Computed values

Crystal	Space group	Functional	Magnetic moment per atom [μ_B/atom]
BaGaSbO	R3m, no. 160	DFT-r2SCAN	0.00
MgPd5Si	P4/mmm	DFT-r2SCAN	0.00
NaAgTe	P4/nmm, no. 129	r2SCAN+rVV10	0.00
TiClF3	I4mm, no. 107	rev-vdW-DF2	0.00